First-principles data

| formula | space group | case | theory | remark | result |
|---|---|---|---|---|---|
| rhombohedral Rh₃Er₂Si | R-3m | - | r2SCAN | - | Drude plasma frequency in the a direction 3.5 eV; c-axis plasma frequency 6.0 eV |
| kermesite (Sb₂OS₂) | - | - | r2SCAN+rVV10 | - | constant-volume specific heat (Cv, 298 K) 0.341 J/g·K |
| monoclinic ZnCa₂F₆ | P2₁/c | electrons | r2SCAN + spin-orbit coupling | - | Seebeck coefficient α for a doping density of 1e+18/cm³ at room temperature -424 μV/K; Seebeck coefficient α for a doping density of 1e+19/cm³ at room temperature -232 μV/K; Seebeck coefficient α for a doping density of 1e+20/cm³ at room temperature -79 μV/K |
| CsScCl3 | P63/mmc | - | r2SCAN+rVV10 | In frozen waves, with the same functional and other k-points, the mode nearest to the one at 273 cm⁻¹ lies at 291, so that frequency is doubtful | wavenumber shift per unit pressure of the highest-lying mode 8.4 cm-1/GPa; mode gamma of the highest-energy phonon 0.61; min. Grüneisen γ (modes ≥ 50 cm-1) 0.4; bulk modulus 22 GPa |
| LaBiF6 | Amm2 | electrons | r2SCAN + spin-orbit coupling | - | (PF/τ)_max (300 K) 6.8 ×10¹⁰ W/(m K² s); (PF/τ)_max (600 K) 16 ×10¹⁰ W/(m K² s); (PF/τ)_max (900 K) 25 ×10¹⁰ W/(m K² s) |
| orthorhombic RuB₂ | - | holes | HSE06 + spin-orbit coupling | - | (PF/τ)_max (300 K) 0.047 ×10¹⁰ W/(m K² s); (PF/τ)_max (600 K) 0.11 ×10¹⁰ W/(m K² s); (PF/τ)_max (900 K) 0.15 ×10¹⁰ W/(m K² s) |
| rhombohedral BaCN₂ | - | holes | HSE06 + spin-orbit coupling | - | (PF/τ)_max (300 K) 19 ×10¹⁰ W/(m K² s); (PF/τ)_max (600 K) 30 ×10¹⁰ W/(m K² s); (PF/τ)_max (900 K) 33 ×10¹⁰ W/(m K² s) |
| monoclinic Ba₂Si₃O₈ | P2₁/c | electrons | HSE06 + spin-orbit coupling | - | Seebeck coefficient α for a doping density of 1e+18/cm³ at room temperature -396 μV/K; Seebeck coefficient α for a doping density of 1e+19/cm³ at room temperature -205 μV/K; Seebeck coefficient α for a doping density of 1e+20/cm³ at room temperature -68 μV/K |
| rhombohedral ZrSc₃Li₃Se₈ | R-3m | - | r2SCAN | - | vibrational free energy F_vib at T = 50 K 30 meV atom⁻¹; vibrational free energy F_vib at T = 100 K 26 meV atom⁻¹; vibrational free energy F_vib at T = 200 K 7 meV atom⁻¹; vibrational free energy F_vib at T = 298 K -23 meV atom⁻¹; vibrational free energy F_vib at T = 600 K -159 meV atom⁻¹; vibrational free energy F_vib at T = 1000 K -397 meV atom⁻¹ |
| hexagonal CrBeEr₃S₇ | P6₃ | - | r2SCAN and PBEsol+U | - | longitudinal e_max 0.71 C/m²; longitudinal d_max 5.5 pC/N; largest shear piezoelectric modulus d 5.8 pC/N; magnitude of the piezoelectric charge constant under hydrostatic pressure 4.8 pC/N; largest longitudinal open-circuit electric field per unit uniaxial stress 37.3 mV m/N; maximum thickness-mode electromechanical coupling coefficient k_t² 2.6 % |
| orthorhombic CsB₃O₅ | P2₁2₁2₁ | electrons | r2SCAN + spin-orbit coupling | - | Seebeck coefficient α for a doping density of 1e+18/cm³ at room temperature -416 μV/K; Seebeck coefficient α for a doping density of 1e+19/cm³ at room temperature -224 μV/K; Seebeck coefficient α for a doping density of 1e+20/cm³ at room temperature -75 μV/K |
| monoclinic TiAl₂Cl₈ | C2/c | - | r2SCAN+U+rVV10 | - | average vibrational frequency of the aluminum atoms 360 1/cm; average vibrational frequency of the titanium atoms 188 1/cm; average vibrational frequency of the chlorine atoms 179 1/cm |
| trigonal Cd₂SeS | P3m1 | - | HSE06 + spin-orbit coupling | - | Seebeck coefficient S of the undoped material at 900 K -677 μV/K |
| tetragonal Sc₄SbTe₃ | I4/mmm | - | PBEsol + spin-orbit coupling | - | Drude plasma frequency 4.2 eV; root-mean-square Fermi velocity 0.52 ×10⁶ m/s; ħω_ln 12 meV; root-mean-square phonon energy ħω_2 weighted by electron–phonon coupling 16 meV; λ⟨ω²⟩ 130 meV²; phonon energy at which the cumulative electron-phonon coupling λ(ω) reaches half its total 13 meV |
| YMgInS4 | Imma | - | r2SCAN + spin-orbit coupling | The undoped crystal's own electrons and holes change the coefficient by 10 μV/K or more up to 10¹⁸ per cm³ at 900 K, and the second set's often at heavier doping and lower temperature too. Those values hang on the gap, and on giving electrons and holes the same relaxation time. r2SCAN usually makes a gap too narrow. HSE06 gives these bands a gap of 1.69 eV | intrinsic σ/τ at 600 K 5.8e-05 ×10¹⁸ per Ω m s; intrinsic σ/τ at 900 K 0.0051 ×10¹⁸ per Ω m s |
| ZrCuSiAs-type LaZnAsO | P4/nmm | - | HSE06 + spin-orbit coupling | - | thermopower S (undoped, a direction, 600 K) -388 μV/K; thermopower S (undoped, a direction, 900 K) -238 μV/K; Seebeck coefficient Sc of the undoped material at 600 K -588 μV/K; Seebeck coefficient Sc of the undoped material at 900 K -421 μV/K |
| KCrO2 | R-3m | at 600 K | r2SCAN+U | - | a-axis lattice thermal conductivity of a single 100 nm grain 10 W m-1 K-1; single-grain lattice thermal conductivity κl (b axis, 100 nm grain) 10 W m-1 K-1; κL ∥ c (within one 100 nm grain) 4.4 W m-1 K-1 |
| orthorhombic Ti₂MnSbO₈ | Cmmm | at 600 K | r2SCAN+U | - | median mean free path of heat carriers 6.0 nm; median vg of heat-carrying phonons 3.7 km s⁻¹; median phonon lifetime (heat-carrying modes) 1.6 ps |
| rhombohedral Al₂Zn₃Se₆ | R3 | at 300 K | r2SCAN | - | third-order force as a percentage of the second-order force for classical thermal displacements 19; four-phonon percentage of the total scattering rate of heat-carrying phonons 8; coherence contribution to lattice thermal conductivity in percent 1 |
| rhombohedral RhSiTe₃ | R-3 | at 600 K | r2SCAN+rVV10 | - | κ_lat 7.3 W m-1 K-1; lattice thermal conductivity without isotope scattering 7.4 W m-1 K-1; lattice thermal conductivity of a polycrystal with 100 nm grains 4.0 W m-1 K-1; lattice contribution to the thermal diffusivity 4.7 mm²/s; constant-volume heat capacity 1.54 MJ/(m³ K); anharmonic phonon linewidth as a percentage of phonon frequency (weighted by heat capacity) 1.7 |
| cubic Al₂Ti₆C | Fm-3m | - | r2SCAN | - | maximum phonon wavenumber 608 1/cm; centroid of the phonon DOS 246 1/cm; θD (from mean phonon frequency) 472 K; width of the widest forbidden frequency range between phonon bands 219 1/cm; ZPE 45.8 meV atom⁻¹; constant-volume specific heat (Cv, 298 K) 0.556 J/g·K |
| trigonal RuRhBaO₆ | P312 | at 300 K | r2SCAN | - | wavenumber below which modes carry 50% of the heat in a polycrystal with 100 nm grains 79 1/cm; wavenumber below which modes carry 90% of the heat in a polycrystal with 100 nm grains 276 1/cm |
| tetragonal AlCuS₂ | P-4m2 | at 600 K | r2SCAN | - | κ_lat 4.7 W m-1 K-1; lattice thermal conductivity without isotope scattering 4.7 W m-1 K-1; lattice thermal conductivity of a polycrystal with 100 nm grains 2.7 W m-1 K-1; lattice contribution to the thermal diffusivity 2.1 mm²/s; constant-volume heat capacity 2.18 MJ/(m³ K); anharmonic phonon linewidth as a percentage of phonon frequency (weighted by heat capacity) 5.9 |
| monoclinic CaSi₇N₁₀ | Pc | - | HSE06 | - | optical permittivity ε_opt 3.77; index of refraction 1.94; optical anisotropy Δn 0.018; electronic zero-frequency reflectivity R(0) 0.103; electronic polarizability αe 24.4 Å³ per formula unit |
| monoclinic AsSe₂ | C2/m | - | HSE06 + spin-orbit coupling | - | intrinsic carrier conc. (T = 600 K) 2.8e+15 cm⁻³; intrinsic carrier conc. (T = 900 K) 1.7e+17 cm⁻³ |
| ZnBeTe2 | Pna21 | - | r2SCAN+rVV10 and r2SCAN | - | frequency of the most intense Raman mode 136 1/cm; % of total integrated Raman intensity in the dominant peak 37; scattering efficiency of the most intense Raman band 460 ×10⁻⁹ per cm per sr; Raman efficiency (total) 1200 ×10⁻⁹ per cm per sr; average ion-clamped dielectric constant 7.30 |
| cubic Sn₂K₂O₃ | - | - | r2SCAN | - | formation energy per atom -1.6 eV per atom |
| CaP2O6 | P21/c | - | r2SCAN | - | vibrational frequency with the highest IR intensity 1045 1/cm; intensity of the strongest IR band 888 km/mol; infrared intensity sum 6438 km/mol; ωLO,max 1315 1/cm |
| orthorhombic ZnDy₂S₄ | Pnma | - | r2SCAN | - | dimensionless Fröhlich coupling strength for electrons 1.76; electron polaron binding energy 65 meV; electron polaron effective mass 0.89 m₀; Fröhlich coupling constant α for holes 1.77; polaronic binding energy of a hole 65 meV; effective mass of the hole polaron 0.97 m₀ |
| monoclinic CoSi₃P₃ | P2₁ | - | r2SCAN | - | average vibrational frequency of the cobalt atoms 269 1/cm; average vibrational frequency of the silicon atoms 338 1/cm; average vibrational frequency of the phosphorus atoms 335 1/cm |
| tetragonal Fe₂Ba₂OSe₂F₂ | I4/mmm | - | r2SCAN and HSE06 | - | optical permittivity ε_opt 4.70; ionic part of the relative permittivity 10.5; index of refraction 2.17; optical anisotropy Δn 0.230; electronic zero-frequency reflectivity R(0) 0.136; electronic polarizability αe 22.7 Å³ per formula unit |
| triclinic SrSe₂O₅ | P-1 | holes | HSE06 + spin-orbit coupling | The holes are so heavy that they may hop rather than move in bands, which the calculation assumes | Seebeck coefficient α for a doping density of 1e+18/cm³ at room temperature 664 μV/K; Seebeck coefficient α for a doping density of 1e+19/cm³ at room temperature 466 μV/K; Seebeck coefficient α for a doping density of 1e+20/cm³ at room temperature 268 μV/K; Seebeck coefficient α for a doping density of 1e+21/cm³ at room temperature 82 μV/K |